At the (RPA+rSE)@PBEsol//r2SCAN+rVV10 level, the reaction OH(surface) + HCl(g) → Cl(surface) + H2O(g) on hydroxylated (0001) surface of α-Al2O3 (15.3 bridging OH per nm²) after OH-to-Cl exchange of 5.1 per nm² (lateral cell area of 1.37 nm²) (remark: not checked against measurements; a rebuilt layer, which a real surface needn't reach) shows a mean reaction energy (from zero up to this coverage) of 0.42 eV.

According to r2SCAN+rVV10, the reaction OH(surface) + HCl(g) → Cl(surface) + H2O(g) on α-cristobalite SiO2(101) with 4.9 single silanols per nm², after replacing 1.2 OH per nm² by Cl (lateral cell area of 1.63 nm²) (remark: not checked against measurements) has a mean reaction energy (from zero up to this coverage) of 0.19 eV and a mean reaction energy (from 0.6 per nm² up to this coverage) of 0.20 eV.

According to rev-vdW-DF2//r2SCAN+rVV10, the reaction N(surface) + 3/2 F2(g) → 3 F(surface) + 1/2 N2(g) on initially adsorbate-free β-Si3N4(0001) surface in a rearranged configuration, with N atoms replaced at an areal density of 2.0 nm⁻², each by 3 F (lateral cell area of 1.50 nm²) (remark: not checked against measurements; a rebuilt layer, which a real surface needn't reach; its edge-sharing tetrahedra may be unusually reactive) has a mean reaction energy (from zero up to this coverage) of -15.71 eV.

According to r2SCAN+rVV10, the reaction O(surface) + 2 HCl(g) → 2 Cl(surface) + H2O(g) on initially bare (10-10) surface of wurtzite ZnO, with 0.7 nm⁻² O each replaced by 2 Cl (lateral cell area of 1.34 nm²) (remark: not checked against measurements) has a mean reaction energy (from zero up to this coverage) of -2.52 eV.

According to rev-vdW-DF2//r2SCAN+rVV10, the reaction N(g) → N(surface) on Ir(111) slab, initially bare, with N surface coverage of 15.7 atoms per square nanometre (lateral cell area of 0.76 nm²) (remark: r2SCAN+rVV10 missed its lab check; a rebuilt layer, which a real surface needn't reach) has a mean reaction energy (from zero up to this coverage) of -4.45 eV.

According to HSE06//r2SCAN+rVV10, the reaction N(surface) + 3/2 F2(g) → 3 F(surface) + 1/2 N2(g) on AlN(10-10), with one F on each top Al and one H on each top N, after replacing 4.3 N per nm² by 3 F each (0.93 nm² cell) (remark: not checked against measurements; a rebuilt layer, which a real surface needn't reach) has a mean reaction energy (from zero up to this coverage) of -10.16 eV.

According to rev-vdW-DF2//r2SCAN+rVV10, the reaction OH(surface) + HCl(g) → Cl(surface) + H2O(g) on hydroxylated monoclinic HfO2 (001) slab, 7.6 bridging OH per nm², 1.9 OH per nm² replaced by Cl (lateral cell area of 1.05 nm²) (remark: not checked against measurements) has a mean reaction energy (from zero up to this coverage) of -0.02 eV and a mean reaction energy (from 0.9 per nm² up to this coverage) of -0.12 eV.

At the RPBE//r2SCAN+rVV10 level, the reaction Br(g) → Br(surface) on Br-adsorbed NiAl(110) (θ = 1.1 Br/nm², initially adsorbate-free surface) (lateral cell area of 0.92 nm²) (remark: r2SCAN+rVV10 missed its lab check) shows a mean reaction energy (from zero up to this coverage) of -2.34 eV.

At the rev-vdW-DF2//r2SCAN+rVV10 level, the reaction OH(surface) + 1/2 Br2(g) → Br(surface) + 1/2 O2(g) + 1/2 H2(g) on hydroxylated bixbyite In2O3(111), with 3.4 bridging OH per nm², after replacing 1.1 OH per nm² by Br (lateral cell area of 1.78 nm²) (remark: not checked against measurements) shows a mean reaction energy (from zero up to this coverage) of 0.83 eV.

According to rev-vdW-DF2//r2SCAN+rVV10, the reaction H2O(g) → O(surface) + H2(g) on Ru(10-10) slab, initially bare, with O surface coverage of 8.7 atoms per square nanometre (lateral cell area of 0.92 nm²) (remark: r2SCAN+rVV10 missed its lab check; r2SCAN+rVV10's magnetism here may be an artefact) has a mean reaction energy (from zero up to this coverage) of -0.33 eV.

According to HSE06//r2SCAN+rVV10, the reaction HF(g) → HF(surface, split or whole) on rearranged form of fluorinated β-Ga2O3(010), with terminal F and bridging F, after adsorbing 2.9 HF per nm² (1.37 nm² cell) (remark: not checked against measurements; a rebuilt layer, which a real surface needn't reach) has a mean reaction energy (from zero up to this coverage) of -0.84 eV and a mean reaction energy (from 1.5 per nm² up to this coverage) of -0.97 eV.

At the r2SCAN+rVV10 level, the reaction O(surface) + F2(g) → 2 F(surface) + 1/2 O2(g) on initially clean monoclinic ZrO2(-111) with 0.8 O per nm² each replaced by 2 F (lateral cell area of 1.33 nm²) (remark: not checked against measurements) shows a mean reaction energy (from zero up to this coverage) of -5.81 eV.